r2SCAN shifted to the HSE06 gap run on Tl2SnO3 (space group Pnma) finished: refractive index at 589 nm for light polarized along a = 2.63, nb(589 nm) = 3.56, refractive index n in the crystallographic c direction at λ = 589 nm = 2.74
r2SCAN run on Hf2Cr4Ge3C3 (space group C2/c) finished: average partial charge on hafnium by Bader partitioning = 1.81 e, average partial charge on chromium by Bader partitioning = 1.03 e, average partial charge on germanium by Bader partitioning = -0.82 e, average partial charge on carbon by Bader partitioning = -1.76 e
r2SCAN shifted to the HSE06 gap run on Tl2Ga2Sb2O7 (space group P-3m1) finished: zero-frequency electronic refractive index = 1.99, electronic dielectric constant = 3.94, refractive index at 589 nm = 2.05, long-wavelength birefringence = 0.027, birefringence (λ = 589 nm) = 0.032, Abbe no. = 20
r2SCAN run on Sr6ScGa(BO3)6 (space group R-3) finished: hole effective mass in the ab plane = 17 mₑ, c-axis hole mass mh,c = 26 mₑ
r2SCAN run on RhGa4Al (space group I4/mcm) finished: Rh 4d PDOS at EF (states/eV/Rh atom) = 0.31, Ga 4s PDOS at EF (states/eV/Ga atom) = 0.094, Ga 4p PDOS at EF (states/eV/Ga atom) = 0.38, Al 3p PDOS at EF (states/eV/Al atom) = 0.16
r2SCAN+rVV10 run on PdV2Se2S4 (space group C2/m) finished: 46 component of the elastic stiffness tensor in Voigt notation = -2.1 GPa
r2SCAN run on FeCo2 (space group P2/m) finished: mean atomic volume = 11.2 Å³ per atom
r2SCAN run on AgZnMn4Se8 (space group F-43m) finished: mean atomic volume = 21.9 Å³ per atom